First-principles data

Compound	System	Theory	Remark	Result
clean NiAl(110) surface	surface Ni atom (bonded to 6 Al and 4 Ni, and to Al of the adsorbate; 0.2 Å below the adsorbate-free surface's top heavy atom) beside intact adsorbed Al(NMe2)3, areal coverage of 1.08 per square nanometer	PBEsol ΔSCF on r2SCAN+rVV10 geometries	its lab check passed, but had no case like this	Ni 2p3/2 core-level binding energy relative to E_F (calibrated against one experimental peak) 853.05 eV; Ni 2p3/2 chemical shift referenced to the substrate's own Ni 2p3/2 line 0.17 eV
bare Pnma-NiSi(010) (shortest cell edge along b)	surface Ni atom (bonded to 4 Si, and to Cl and Ta of the adsorbate; 0.4 Å above the adsorbate-free surface's top heavy atom) beside reacted TaCl5 (split into Cl3Ta (on Ni and Si) and 2 × Cl (on Si)), areal coverage of 0.89 per square nanometer	RPBE ΔSCF on r2SCAN+rVV10 geometries	its lab check passed, but had no case like this; the thin slab distorts; the surface is metastable, as it has a lower form; its calibration, in a metal, may not carry over; other products may be lower	Ni 2p3/2 core-level binding energy relative to E_F (calibrated against one experimental peak) 852.92 eV